formula; system; functional; remark; result
the reaction AlH(CH3)2* → AlH(CH3)* + CH3* on Al/Rh-terminated RhAl(110) precovered with 5.9 Cl per nm²; 1.01 nm² cell; optB88-vdW//rev-vdW-DF2; "the same calculation in rev-vdW-DF2 missed its lab check on clean surfaces' barriers; the layer rearranges into a higher form than its reference, and a lower one may exist; no saddle, and the path may rise further"; "maximum energy along the proposed path relative to the separately adsorbed products 0.44 eV; highest energy on the proposed pathway, relative to the vapour-phase reactant -1.75 eV"
SiH2Cl2* → SiHCl2* + H* on Br-precovered, Si-terminated TaSi2(10-12) (7.9 Br/nm²); periodic surface cell of 1.53 square nanometres; rev-vdW-DF2; "this method missed its lab check on clean surfaces' barriers; the surface itself rearranges; the layer rearranges into a higher form than its reference, and a lower one may exist; the layer has a lower arrangement that the search missed; may include a further rebuilding of the surface; the barrier may be far too high, as the top wasn't joined to the reactant; no saddle, as the path falls straight to the products"; maximum energy along the proposed path relative to the separately adsorbed products 1.01 eV
SiH3CH3* → SiH2CH3* + H* step on Si-terminated t-MoSi2(112) at a CH3 precoverage of 6.5 nm⁻²; periodic surface cell of 1.24 square nanometres; r²SCAN+rVV10//rev-vdW-DF2; "the same calculation in rev-vdW-DF2 missed its lab check on clean surfaces' barriers; the surface itself rearranges; an adsorbed state may be short-lived; the layer has a lower arrangement that the search missed; the barrier may be far too high, as the path may not begin at the reactant's lowest pose; counts from the reactant's rearranged layer; the top may be too high, as its layer is in a higher form than the reactant's; may include a further rebuilding of the surface; the barrier may be far too high, as the top wasn't joined to the reactant; no saddle, as the path falls straight to the products"; maximum energy along the proposed path relative to the separately adsorbed products 1.26 eV
SiH4* → SiH3* + H* on Ni/Si-terminated NiSi(111) with 1.3 iPr-amd per nm²; 1.54 nm² cell, iPr-amd: N,N'-diisopropylacetamidinate; r²SCAN+rVV10//rev-vdW-DF2; "the same calculation in rev-vdW-DF2 missed its lab check on clean surfaces' barriers; no saddle was found on the path; the top lies below the separated reactants or products"; maximum energy along the proposed path relative to the separately adsorbed products 1.06 eV